{"compound": "In4NPAs2", "space_group": "R3m", "system": "uniaxial strain ε = +1% along [1-100]", "method": "SevenNet-0 (machine-learned potential)", "V/N [Å^3/atom]": 25}
{"compound": "Cu4RhNb", "space_group": "F-43m", "system": "at 6 GPa", "method": "HSE12", "density of states within about 0.2 eV of the Fermi energy [states/eV per atom]": 0.099}
{"compound": "Ca4SeSF4", "space_group": "Cmmm", "method": "PET-MAD-S 1.6+D3(BJ) (machine-learned potential)", "V/N [Å^3/atom]": 17}
{"compound": "Rh3FeMn2Zr6", "space_group": "Cmmm", "method": "HSE06", "ΔHf [eV atom⁻¹]": -0.3}
{"compound": "AgIr2In3", "space_group": "P4/mmm", "method": "LDA", "density of states within about 0.2 eV of the Fermi energy [states/eV per atom]": 0.367}
{"compound": "Al3GaPAs3", "space_group": "Amm2", "system": "-3% (001) biaxial strain", "method": "HSE06", "calculated lowest direct band-gap energy E_dir [eV]": 2.072}
{"compound": "downeyite (SeO2)", "system": "under +0.75% shear between [110] and [001]", "method": "r2SCAN+D3(BJ)", "remark": "without LO-TO splitting", "highest Γ-point phonon frequency [cm^-1]": 943}
{"compound": "BiLiKRb", "space_group": "P21/m", "method": "WC", "remark": "doubtful", "orientationally averaged effective hole mass (harmonic average) [m₀]": 2.521}
{"compound": "GaAgTe2", "space_group": "P-4m2", "method": "r2SCAN", "remark": "without LO-TO splitting", "highest Γ-point phonon frequency [cm^-1]": 220}
{"compound": "AlRu2Ta", "space_group": "I-4m2", "method": "HSE06", "calculated electronic band gap [eV]": 0.0}
{"compound": "TlMgAlCl6", "space_group": "P312", "method": "PBEsol", "calculated lowest direct band-gap energy E_dir [eV]": 4.320}
{"compound": "BiNa2KO4", "space_group": "I-42m", "method": "PBEsol", "static dielectric constant κ": 8}